First-principles data

| crystal | symmetry | system | functional | remark | result |
|---|---|---|---|---|---|
| an isolated pair of neutral Fe and Ge atoms | - | lowest electronic state found, head-on collision, by centre-of-mass energy | scalar-relativistic Hartree-Fock | not checked against measurements | distance of closest approach (at 1000 eV) 0.542 Å; distance of closest approach (at 3000 eV) 0.3839 Å |
| cyclo[C(CH₂CH₃)(SiH₃)CHCHCHCH] on Si-terminated IrSi(011) (axes b < a < c) | - | - | rev-vdW-DF2 | this method missed its lab check on binding energies | harmonic free energy of adsorption at 10 Pa (200 °C) -0.28 eV; harmonic free energy of adsorption at 10 Pa (300 °C) 0.02 eV; harmonic free energy of adsorption at 10 Pa (400 °C) 0.33 eV |
| TiO₂ anatase | - | film orientation: (101), biaxial strain: +0.5%, SG: C2/m | DFT-LDA | not checked against measurements | computed band gap 2.12 eV |
| zinc oxide | - | copper incorporated on the zinc sublattice (Cu_Zn), charge +1, spin 1, about C1 symmetry, nucleus: Zn with 4 O at 1.95 to 2.04 Å, 3.21 Å from the atom with the most spin | r²SCAN on HSE06 geometries | - | quadrupole coupling eQVzz/h of ⁶⁷Zn 11.2 MHz; net spin on the atom (in its Voronoi cell) 0.009 electrons |
| aqueous [SnCl(OH)2]⁻ | - | trigonal pyramidal, singlet | B3LYP-D4/C-PCM with no outer waters | - | bond length from Sn to Cl 2.632 Å; shortest bond length from Sn to hydroxide 2.101 Å; longest bond length from Sn to hydroxide 2.112 Å |
| fluorinated (-111) surface of monoclinic HfO₂ with 18.3 F atoms per nm² | - | ligand transfer F* + AlCl(CH3)2 → Cl* + AlF(CH3)2, which hands Cl to a top Hf atom (originally bonded to 5 F and 3 O), 1.31 nm² surface cell | HSE06-D3(BJ)//r²SCAN+rVV10 | r2SCAN+rVV10 missed its lab check on barriers; a lower path may exist; the starting site has a lower form; the surface is metastable, as it has a lower form | activation barrier (from the adsorbed state) 0.86 eV; transition-state energy (relative to the separated reactants) -0.72 eV; reverse barrier (from the adsorbed products) 0.36 eV |
| gaseous ZnHCl | - | name: chlorohydridozinc | r²SCAN-D4//ωB97X-D3(BJ) | not checked against measurements | vertical ionization energy 11.40 eV; adiabatic ionization energy 11.37 eV; adiabatic electron affinity 0.38 eV; anion vertical detachment energy 1.48 eV |
| RuO₄(ads) → RuO₃(ads) + O(ads) on the Ru(0001) surface | - | - | RPBE//rev-vdW-DF2 | it probably has a faster way to split; the saddle is mainly another motion than the bond's breaking; further bonds break past the saddle | activation barrier from the adsorbed reactant 0.22 eV; energy of the transition state relative to the gas-phase reactant -2.63 eV |
| free-standing ZrO₂ slab (parent phase: polar orthorhombic Pca21, orientation: (001), cation layers: 6) | - | polarization along c, 1 OH⁻ adsorbed on the positive surface and 1 H⁺ on the negative surface per 27 Å² cell | PBEsol on r²SCAN+rVV10 geometries | not checked against measurements | surface energy (mean of both faces, relative to the crystal and free H2O at 0 K) 1.15 J/m²; energy relative to the bulk monoclinic (P21/c) phase and free H2O at 0 K 371.4 meV per cation; energy of the crystal that it was cut from relative to the bulk monoclinic (P21/c) phase 52.3 meV per cation |
| amorphous In-Zn mixed oxide with a molar In-to-Zn ratio of 1:3 | - | O atom (bonded to 1 In and 3 Zn; to 2 In and 2 Zn without the defect; 2.48 Å from the defect) at interstitial H (charge -1; as a hydroxyl; nearest metals Zn at 2.4 Å, Zn at 2.5 Å, Zn at 2.6 Å, Zn at 2.6 Å and Zn at 2.7 Å) | DFT (r2SCAN) | not checked against measurements; a learned potential made the glass; it may ionize in a larger cell; metals trap two of the electrons, and in HSE06 such forms are almost never as stable as charge +1; without the cell's charged background, about 0.2 eV higher per unit of positive charge; with the core hole its sign may differ | initial-state O 1s binding-energy shift (relative to its element's mean in the defect-free film) 0.18 eV; initial-state O 1s binding-energy shift (relative to the same atom without the defect) -0.22 eV |
| SrF₂(111) | - | reaction Sr(Me2amd)* + F* → Sr vacancy + SrF(Me2amd)(g) (Me2amd = N,N'-dimethylacetamidinate) at a top Sr atom (originally bonded to 7 F), 1.29 nm² surface cell | RPBE//r²SCAN+rVV10 | not checked against measurements | desorption energy of the etch product 3.55 eV |
| amorphous Ga-Zn oxide (Ga:Zn = 1:2) | - | Ga atom (bonded to 4 O; 2.47 Å from the defect) at interstitial H (charge -1; as a hydroxyl; nearest metals Zn at 2.4 Å, Ga at 2.5 Å, Zn at 2.5 Å, Zn at 2.5 Å and Ga at 3.0 Å) | LAK on r²SCAN geometries | such values missed their lab check; a learned potential made the glass; metals trap two of the electrons, and in HSE06 such forms are almost never as stable as charge +1; the sign means little, as η is near 1 | quadrupole coupling C_Q of ⁷¹Ga -19.4 MHz |
| short-circuited Ta(110)/ZrO₂(001)/Ta(110) capacitor with a polar Pca2_1 film | - | 8 cation layers thick, bcc Ta strained to match the film, single domain with abrupt interfaces, polarization relative to cubic fluorite | LDA on r²SCAN+rVV10 geometries | the same calculation in HSE06 missed its lab check | electron barrier (interface that the polarization points away from) 0.84 eV; electron barrier (interface that the polarization points toward) 1.00 eV; hole barrier (interface that the polarization points away from) 2.99 eV; hole barrier (interface that the polarization points toward) 2.84 eV |
| gas-phase dissociative electron attachment e⁻ + Si(iPr)Cl2 → Si(iPr)Cl⁻ + Cl | - | - | CCSD(T)//ωB97X-D3(BJ) | not checked against measurements | thermochemical threshold energy at 0 K 2.41 eV |
| rutile tin dioxide | P4₂/mnm, #136 | nickel incorporated on the tin sublattice (Ni_Sn) | DD-RSH-CAM | less sure for a partly filled d or f shell; the host's gap may be too wide; this method missed its lab check | transition level above valence band (+2/+1) 1.25 eV; transition level below conduction band (+2/+1) 2.89 eV; transition level above valence band (+1/-1) 1.62 eV; transition level below conduction band (+1/-1) 2.52 eV; transition level above valence band (-1/-2) 2.76 eV; transition level below conduction band (-1/-2) 1.38 eV |
| CH₂OH(ads) on RhAl(110) with Al/Rh termination | - | - | r²SCAN+rVV10//rev-vdW-DF2 | the same calculation in rev-vdW-DF2 missed its lab check | formation energy (against CH4(g), H2O(g) and H2(g)) 1.03 eV |
| ion-pair dissociation of gaseous Sb(SiH₃) into Sb⁻ and SiH₃⁺ by electron impact | - | - | ωB97M-V//ωB97X-D3(BJ) | not checked against measurements | thermochemical threshold energy at 0 K 9.16 eV |
| (2×1) phase of H-covered Ge(001) | - | reaction SiCl2(g) + H* → SiHCl2* (insertion in a surface bond) at a surface Ge atom, 2.56 nm² surface cell | ωB97M-V//r²SCAN+rVV10 with a CCSD(T) cluster correction | not checked against measurements | adsorption energy before reaction (negative if bound) -0.58 eV; reaction energy (from the separated reactants to the product) -2.13 eV |
| two-atom system of uncharged He and Fe in free space | - | spin-polarized (unrestricted), lowest state found | scalar-relativistic Hartree-Fock | unlike r2SCAN's | net number of unpaired spins (0.7 Å apart) 2; net number of unpaired spins (1.1 Å apart) 4; net number of unpaired spins (1.2 Å apart) 4 |
| dried a-SiO₂ with strained, exposed Si sites and 1.4 free OH/nm² | - | reaction O-H* + B2H6 → O-B2H5* + H2, 1.45 nm² supercell, gas pressure 10 Pa | transition-state theory on optB88-vdW//r²SCAN+rVV10 | r2SCAN+rVV10 missed its lab check on sticking probabilities; one patch of a glass that a learned potential made; other bonds change too; the slab has a lower form; with estimated vibrations | log10 of the net rate per site in s⁻¹, ignoring competing reactions (150 °C) -6.9; log10 of the net rate per site in s⁻¹, ignoring competing reactions (250 °C) -5.4; log10 of the net rate per site in s⁻¹, ignoring competing reactions (350 °C) -4.3; log10 of the net rate per site in s⁻¹, ignoring competing reactions (450 °C) -3.5 |
| Hf-doped layered hexagonal Al₀.₇₅Sc₀.₂₅N with charge-compensating cation vacancies (Hf on 6.25%, vacancies on 2.08% of cation sites), layers held flat | - | stress-free, Al₃₂Sc₁₂Hf₃N₄₈ SQS supercell, one configuration | r²SCAN+rVV10 | - | mean Bader charge of Al 2.51 e; mean Bader charge of Sc 1.88 e; mean Bader charge of Hf 2.34 e; mean Bader charge of N -2.29 e |
| amorphous MoO₃, OH coverage 4.1 nm⁻² (native MoOx model) | - | tetrakis(dimethylamido)hafnium adsorbed on a full inhibitor layer of acetic acid (bound by AcOH + OH* → C2H3O2* + H2O; 4.1 per nm²), 1.46 nm² supercell, gas pressure 10 Pa | transition-state theory on r²SCAN+rVV10 | not checked against measurements; a structure isn't fully relaxed; includes a rearrangement of the surface; one patch of a glass that a learned potential made; the reference layer relaxed to a lower form; with estimated vibrations | log10 of the equilibrium fractional coverage by the intact molecule, ignoring reactions (250 °C) -1.1 |
| two-atom system of uncharged Cl and Lu in free space | - | zero of energy at infinitely separated atoms, lowest electronic state obtained | scalar-relativistic Hartree-Fock | not checked against measurements | interaction energy (1.3 Å apart) 39.86 eV; interaction energy (1.4 Å apart) 26.05 eV; interaction energy (1.5 Å apart) 16.41 eV; interaction energy (1.6 Å apart) 9.560 eV; interaction energy (1.8 Å apart) 1.261 eV; interaction energy (2 Å apart) -2.682 eV |
| the gas-phase dissociative ionization e⁻ + HfFCl3 → HfCl3⁺ + F + 2 e⁻ | - | - | B2GP-PLYP-D3(BJ)//ωB97X-D3(BJ) | not checked against measurements | thermochemical threshold energy at 0 K 14.61 eV |